Simulation summary

According to r2SCAN + Kubo-Greenwood on PBEsol geometries, Al randomly substituted for Mo in tetragonal dimolybdenum nitride (Mo2N) (I41/amd) (6.2 defects per 100 lattice sites, i.e. 9% of the Mo sublattice, static lattice, directionally averaged) (remark: not checked against measurements; the perfect host distorts too; even the perfect host changes shape in PBEsol, so it may not keep this structure) has a ρ_res of 103 μΩ cm and a residual resistivity per unit defect concentration of 16 μΩ cm per % of sites.
At the r2SCAN + Kubo-Greenwood on PBEsol geometries level, the amorphous phase of Al5W (quenched from the melt, no thermal motion) (remark: this method missed its lab check on glasses; a learned potential made the glass) shows a residual dc resistivity of 148 μΩ cm.
At the PBEsol + Kubo-Greenwood level, Zr randomly substituted for Al in tetragonal zirconium trialuminide (Al3Zr) (I4/mmm) (Al3Zr-type structure, defects on 8% of Al positions, 5.8 per 100 lattice sites overall, static atoms, direction-averaged) (remark: not checked against measurements) shows a ρ_res of 147 μΩ cm and a residual resistivity per unit defect concentration of 25 μΩ cm per % of sites.
At the LDA + Kubo-Greenwood on PBEsol geometries level, chemical (antisite) disorder in orthorhombic rhodium silicide (RhSi) (Pnma) (degree of long-range order η = 0.76, 1 for perfect order, 0 for a random alloy, no lattice vibrations, isotropic average) (remark: not checked against measurements; the host has few or slow carriers, so it may be off severalfold; the lattice partly rebuilt itself on relaxing; a cell changed shape, which a film might not allow) shows a ρ_res of 270 μΩ cm.
At the LDA + Kubo-Greenwood on PBEsol geometries level, randomly placed Si atoms on Ti sites in TiSi2 (Fddd) (2.9 per 100 lattice sites, or 9% of the Ti sites, atoms at rest, averaged over directions) (remark: not checked against measurements) shows a ρ_res of 58.7 μΩ cm and a residual resistivity per unit defect concentration of 21 μΩ cm per % of sites.
At the LDA + Kubo-Greenwood on PBEsol geometries level, V randomly substituted for Si in hexagonal vanadium disilicide (VSi2) (P6222) (12.2 defects per 100 lattice sites, i.e. 18% of the Si sublattice, static lattice, directionally averaged) (remark: not checked against measurements; the host has few or slow carriers, so it may be off severalfold) shows a ρ_res of 200 μΩ cm and a residual resistivity per unit defect concentration of 16 μΩ cm per % of sites.
At the LDA + Kubo-Greenwood on PBEsol geometries level, Al randomly substituted for Ca in tetragonal CaAl4 (I4/mmm) (6.0 defects per 100 lattice sites, i.e. 30% of the Ca sublattice, static lattice, directionally averaged) (remark: not checked against measurements; the lattice partly rebuilt itself on relaxing; a cell changed shape, which a film might not allow) shows a ρ_res of 59.3 μΩ cm and a residual resistivity per unit defect concentration of 9.9 μΩ cm per % of sites.
According to LDA + Kubo-Greenwood on PBEsol geometries, randomly distributed W vacancies in hexagonal tungsten carbide (WC) (P-6m2) (2.9 defects per 100 lattice sites, i.e. 6% of the W sublattice, static lattice, directionally averaged) (remark: not checked against measurements) has a ρ_res of 202 μΩ cm and a residual resistivity per unit defect concentration of 69 μΩ cm per % of sites.
At the r2SCAN + Kubo-Greenwood on PBEsol geometries level, Al randomly substituted for Ir in cubic iridium (Ir) (Fm-3m) (defect-to-lattice-site ratio 5.8:100, frozen ions, orientationally averaged) (remark: not checked against measurements; spin-orbit coupling, which is left out, would probably raise it) shows a ρ_res of 23.5 μΩ cm and a residual resistivity per unit defect concentration of 4.1 μΩ cm per % of sites.
At the r2SCAN + Kubo-Greenwood on PBEsol geometries level, the amorphous phase of Mo35Al65 (quenched from the melt, no thermal motion) (remark: this method missed its lab check on glasses; a learned potential made the glass) shows a residual dc resistivity of 258 μΩ cm.
At the r2SCAN + Kubo-Greenwood on PBEsol geometries level, randomly distributed W vacancies in tetragonal pentatungsten trisilicide (W5Si3) (I4/mcm) (6.2 defects per 100 lattice sites, i.e. 10% of the W sublattice, static lattice, directionally averaged) (remark: not checked against measurements; spin-orbit coupling, which is left out, would probably raise it) shows a ρ_res of 175 μΩ cm and a residual resistivity per unit defect concentration of 28 μΩ cm per % of sites.
According to LDA + Kubo-Greenwood on PBEsol geometries, randomly distributed Al vacancies in cubic CaAl2 (Fd-3m) (5.9 defects per 100 lattice sites, i.e. 9% of the Al sublattice, static lattice, directionally averaged) (remark: not checked against measurements) has a ρ_res of 56.1 μΩ cm and a residual resistivity per unit defect concentration of 9.5 μΩ cm per % of sites.